| crystal | space group | system | experimental value | theory | remark | ΔH_f [eV atom⁻¹] |
|---|---|---|---|---|---|---|
| PbCdSe2 | P-6m2 | - | - | rev-vdW-DF2 | - | -0.3 |
| ZrHfO4 | P-4m2 | - | - | DFT-PBE | doubtful: it includes the strain energy of another functional's geometry | -3.4 |
| NiZn3Ge2O8 | Pmc21 | - | - | PBE+U | - | -1.8 |
| Ba4MnRe2O12 | R-3m | - | - | PBE+U | - | -2.7 |
| Li13Ge5 | P-3m1 | - | - | DFT (r2SCAN) | - | -0.4 |
| GaBNP | P3m1 | - | - | SevenNet-0 (machine-learned potential) | - | -0.3 |
| ordered Sc0.5Al0.5N | R-3m | - | - | PET-MAD-S 1.6 (machine-learned potential) | - | -1.8 |
| Ta2Nb3CN4 | Cm | - | - | PET-MAD-S 1.6 (machine-learned potential) | - | -1.2 |
| PbSi2N4 | Cc | - | - | DFT-PBE | - | -0.1 |
| InNbC2 | P3m1 | ordering with P3m1 symmetry, 25% of pairs unlike | - | DFT-PBEsol | - | 0.6 |
| BaCdOSe | Pm | - | - | DFT-PBE | - | -1.5 |
| ordered ZnS0.75Se0.25 | P3m1 | - | - | DFT-PBE | - | -0.8 |
| Ge4InBi3Te10 | Pm | - | - | WC | doubtful: it includes the strain energy of another functional's geometry | -0.1 |
| CuPt | P-6m2 | - | - | DFT-PBEsol | - | -0.1 |
| Pb3HfSn2O9 | Cmmm | - | - | DFT-PBEsol | - | -1.9 |
| PbFe2SnO6 | R3 | - | - | DFT-PBEsol | doubtful: it includes the strain energy of another functional's geometry | -1.3 |
| PbTiO3 (lead titanate) | R3m | - | PbTiO3 (P4mm): formation enthalpy -1195 kJ/mol (298 K) | DFT (r2SCAN) | - | -2.6 |
| CdHgSeTe | Pmm2 | - | - | PET-OMat-S+D3(BJ) (machine-learned potential) | - | -0.3 |
| Pb6SSe5 | C2/m | - | - | DFT-PBE | - | -0.6 |
| SnSSe | P3m1 | P3m1 order with 20% unlike pairs | - | PET-OMat-S+D3(BJ) (machine-learned potential) | - | -0.4 |
| HfSnSi2O8 | Pmmm | - | - | DFT-PBEsol | - | -2.5 |
| KInHf2Se6 | Amm2 | - | - | DFT-PBEsol | - | -0.9 |
| Mn3Co3Pt2 | P4mm | - | - | PET-OMat-S (machine-learned potential) | not the ground state | -0.1 |
| TiVO4 | Pmn21 | - | - | DFT (LDA) | doubtful: it includes the strain energy of another functional's geometry | -3.0 |
| Pt2Ni2GeSi3 | Pm | - | - | PET-OMat-S (machine-learned potential) | - | -0.5 |
| Ta4CrGe2Si | I4/mcm | - | - | DFT-PBE | - | -0.4 |
| LiNi3Cu3Ge | Amm2 | - | - | AM05 | - | -0.1 |
| HfZrMoSe6 | - | two-dimensional crystal | - | MACE-MPA-0 (machine-learned potential) | - | -1.0 |
| half-Heusler LiMgBi | F-43m | - | - | DFT-PBEsol | - | -0.4 |
| cubic CaZrO3 | Pm-3m | started as Pm-3m | CaZrO3 (Pnma): formation enthalpy -1765.2 kJ/mol (298 K) | MACE-MPA-0+D3(BJ) (machine-learned potential) | - | -3.3 |
| rock-salt GeSe | Fm-3m | - | GeSe (Pnma): formation enthalpy -50.3 kJ/mol, or -0.261 eV/atom (298.15 K, fluorine combustion calorimetry) | rev-vdW-DF2 | - | -0.2 |
| Ti3Nb3Al2C4 | P3m1 | - | - | DFT-PBEsol | - | -0.7 |